Calculated properties

When B on Al's site next to a vacancy of N in wurtzite AlN in P63mc (charge +2, spin 1/2, about Cs symmetry, nucleus: Al with 3 N at 1.82 to 1.83 Å, 3.45 Å from the atom with the most spin) is calculated with r2SCAN on HSE06 geometries (remark: the isotropic part lacks core polarization), the a_iso(²⁷Al) is 11.3 MHz and the ²⁷Al anisotropic hyperfine constant b (A∥ = a + 2b) is 6.85 MHz.